{"formula": "decomposition of surface-bound SiCl2OH to SiCl2* and OH* on Ru/Si-terminated CsCl-type RuSi (110)", "xc": "r2SCAN+rVV10//rev-vdW-DF2", "remark": "the same calculation in rev-vdW-DF2 missed its lab check", "activation energy from the adsorbed reactant [eV]": 1.15}
{"formula": "melt-quenched amorphous InGaZnO4 (quench rate 3 K/ps)", "case": "Zn atom (bonded to 4 O; 3.28 Å from the defect) at interstitial H (charge -1; as a hydroxyl; nearest metals Ga at 2.4 Å, In at 2.5 Å, In at 2.8 Å, In at 3.2 Å and Zn at 3.3 Å)", "xc": "DFT-r2SCAN", "remark": "such values missed their lab check; a learned potential made the glass; it may ionize in a larger cell; metals trap two of the electrons, and in HSE06 such forms are almost never as stable as charge +1; includes a lasting rearrangement of the glass", "electric quadrupole interaction constant C_Q(⁶⁷Zn) [MHz]": -26.5, "EFG tensor asymmetry": 0.46}
{"formula": "OH⁻-induced splitting of the Ge–N bond in the oxidized germanium nitride surface model Ge(OH)3-NHGe(OH)3 under aqueous conditions", "case": "3 further explicit waters, etchant at 1 mol/L, associative path", "xc": "r2SCAN-D4/SMD//B3LYP-D4", "remark": "this method missed its lab check", "Gibbs free energy of the third intermediate (adduct) relative to the separated reactants at 25 °C [kJ mol⁻¹]": -20.3, "Gibbs energy ΔG of the post-reactive complex relative to the reactants at infinite separation (25 °C) [kJ mol⁻¹]": -48.1}
{"formula": "interstitial H near the interface of amorphous HfO2 on amorphous SiO2", "case": "4.0 Å into the amorphous HfO2 from interface 2, bonded to 1 O at charge +1, bonded to 3 Hf at charge -1", "xc": "DFT-r2SCAN", "remark": "one site in one model; the H stays a proton, with its electrons on the stack's own atoms; not converged with the cell's size; its depth differs with its charge; the same calculation in HSE06 missed its lab check", "U_eff (q = 0) [eV]": -2.01}
{"formula": "the (001) twin boundary in monoclinic ZrO2", "xc": "DFT-PBEsol", "remark": "not checked against measurements; may depend on the cell's size", "GB energy [J m-2]": 0.442}
{"formula": "Al in place of Hf paired with a vacancy of O at the 180° domain wall on (100) in polar orthorhombic (Pca21) HfO2", "case": "with the tetragonal pattern reversed and the polar layers in register, charge +1, defect at (0, 0, 0) and (0.25, -0.25, 0.25) of the non-polar parent's cell, 3-fold O site, one defect per 51 Å² of wall, wall moving with oxygen crossing the cation plane", "xc": "r2SCAN+rVV10", "remark": "not checked against measurements", "energy barrier for moving the defect-free domain wall over the same wall area [eV]": 0.097}
{"formula": "GeCl4 bound to hydroxylated α-Al2O3(0001), areal density of bridging OH 15.3/nm²", "case": "coverage 0.73 per nm², intact", "xc": "HSE06-D3//r2SCAN+rVV10", "remark": "not checked against measurements", "energy of adsorption, negative when adsorption is favorable [eV]": -0.61}
{"formula": "Si(100)-(2×1), with one H on each dimer atom", "case": "surface Si atom (bonded to H and 2 Si, and to C of the adsorbate; 0.1 Å above the adsorbate-free surface's top heavy atom) beside reacted hexafluorobutadiene (split into C4F5 (on Si) and F (on Si)), coverage 0.85 per nm²", "xc": "r2SCAN+rVV10", "remark": "other products may be lower", "d_Si-H [Å]": 1.49, "d(Si–Si) [Å]": 2.36, "silicon–carbon bond distance to the adsorbate [Å]": 1.88}
{"formula": "bare Cu(111) surface", "case": "reaction RuO4 → RuO3* + O* (dissociative adsorption), 0.88 nm² cell", "xc": "RPBE//r2SCAN+rVV10", "remark": "r2SCAN+rVV10 missed its lab check on barriers; a higher saddle may lie on the way; a structure isn't fully relaxed; the saddle covers only a later part of the step", "activation barrier from the adsorbed state [eV]": 0.75, "transition state energy with respect to the isolated reactants [eV]": -0.22, "reverse activation barrier E_a(rev) [eV]": 0.20}
{"formula": "a-SiO2 with 4.1 OH groups per nm² after chemisorption of Ru(PhEt)(Et-chd) at a surface O-H site to form O-Ru(PhEt)(Et-chd·H)*", "case": "reaction Ru(PhEt)(Et-chd·H)* + H2 → Ru(Et-chd·H)(H2)* + PhEt, 1.45 nm² cell", "xc": "HSE06-D3(BJ)//r2SCAN+rVV10", "remark": "not checked against measurements; one patch of a glass that a learned potential made; the precursor's own reaction is doubtful; the slab has a lower form", "reaction energy including product desorption, relative to the separated reactants [eV]": 1.32}
{"formula": "gaseous OsOCl", "case": "name: chlorooxoosmium", "xc": "binary-encounter-Bethe (BEB) theory on Hartree-Fock orbitals with an ωB97M-V threshold", "remark": "not checked against measurements; Hartree-Fock's electronic state may differ from DFT's", "electron-impact total ionization cross section (TICS) at 70 eV [Å²]": 8.86, "electron-impact total ionization cross section (TICS) at 100 eV [Å²]": 8.77, "electron-impact total ionization cross section (TICS) at 200 eV [Å²]": 7.18, "electron-impact total ionization cross section (TICS) at 500 eV [Å²]": 4.33, "electron-impact total ionization cross section (TICS) at 1000 eV [Å²]": 2.66}
{"formula": "ScClBr⁻ + Cl dissociation channel of isolated ScCl2Br⁻", "xc": "ωB97M-V//ωB97X-D3(BJ)", "remark": "not checked against measurements", "fragmentation energy at 0 K [eV]": 5.45}
{"formula": "β-Ga2O3", "sg": "C2/m", "case": "Bi on Ga's site, charge 0, on the Ga site with 6 O at 1.94 to 2.07 Å, atom: O with 2 Ga at 1.81 Å and 1 Bi at 2.22 Å, 2.2 Å from the defect", "xc": "DFT-r2SCAN", "net Bader charge on O in the ground state [e]": -1.30, "shift in the QTAIM atomic charge of O from its value in the defect-free crystal [e]": 0.00}
{"formula": "monoclinic hafnium dioxide", "case": "P_Hf, charge +1, P relaxed off the site, no free-carrier scattering, 1e20 defects/cm³, averaged over directions", "xc": "PBEsol (partly with r2SCAN force constants) + T-matrix and Boltzmann transport", "remark": "the same calculation in r2SCAN missed its lab check on dopants that give free carriers; the defect's scattering is probably a little low; the host's anharmonic force constants fit less well than usual", "reduction in lattice thermal conductivity at room temperature [%]": 33, "increase in thermal resistivity at room temperature [m K/kW]": 37}
{"formula": "zinc-blende gallium monophosphide", "case": "Mo_Ga, charge +1, 2 unpaired electrons, no free-carrier scattering", "xc": "r2SCAN + T-matrix and Boltzmann transport", "remark": "this method missed its lab check on dopants that give free carriers; the defect's scattering is probably a little low; leaves out scattering by the defect's spin or reorientation", "defect concentration for a 10% reduction in lattice thermal conductivity at room temperature [per cm³]": 1.5e+19, "defect concentration for a 50% reduction in lattice thermal conductivity at room temperature [per cm³]": 1.9e+20}
{"formula": "the reaction Rh(C2H4)2(acac)* → Rh(CH3C(O)CHC(CH2)O)(C2H4)2* + H* on Rh(111) precovered with 23.5 B per nm²", "case": "1.57 nm² cell, acac: acetylacetonate", "xc": "r2SCAN+rVV10//rev-vdW-DF2", "remark": "the same calculation in rev-vdW-DF2 missed its lab check on clean surfaces' barriers; the layer has a lower arrangement that the search missed; the search may have missed a lower arrangement of the layer; the slab's lower magnetic state isn't used; it binds differently on the clean surface; the clean surface's cell may differ in width", "ΔE_a,app (covered − clean), with gas-phase reference states [eV]": 1.90}